Computed values

CuCdInS$_{3}$ (Cm, monoclinic) | r²SCAN | volume per atom 22.5 Å³ per atom
Ir2CuAl6 (P-3m1) | PET-OMAD-S (machine-learned potential) (remark: without LO-TO splitting) | highest optical phonon frequency at Γ 311 cm-1